DFT results

- RuHfGe (P-62m): r2SCAN-L average DOS within approximately ±0.2 eV of the Fermi level 0.392 states/eV per atom
- Ru2NiAgAl6 (Amm2): DFT (PBEsol) average DOS within approximately ±0.2 eV of the Fermi level 0.148 states/eV per atom
- WTe3 (Cmcm): HISS+SOC average DOS within approximately ±0.2 eV of the Fermi level 0.242 states/eV per atom
- Ca4Se3 (R-3m): optPBE-vdW average DOS within approximately ±0.2 eV of the Fermi level 0.160 states/eV per atom
- kotulskite (palladium monotelluride): r2SCAN meta-GGA average DOS within approximately ±0.2 eV of the Fermi level 0.517 states/eV per atom, average Fermi velocity 5.780 10⁵ m/s, Voigt–Reuss–Hill shear modulus 19.19 GPa, Young's modulus E in the Hill approximation 54.28 GPa, elastic stiffness coefficient c11 137.6 GPa, elastic stiffness coefficient c12 104.9 GPa
- V6NO (R-3): PBEsol+SOC average DOS within approximately ±0.2 eV of the Fermi level 0.861 states/eV per atom
- Rh5Hf (Cmmm): r2SCAN+rVV10 average DOS within approximately ±0.2 eV of the Fermi level 1.087 states/eV per atom
- Ni4PtFe2 (Imm2): r2SCAN meta-GGA average DOS within approximately ±0.2 eV of the Fermi level 0.821 states/eV per atom, spin polarisation in the vicinity of the Fermi level -63.23 %, largest local magnetic moment (spin contribution) 3.135 μ_B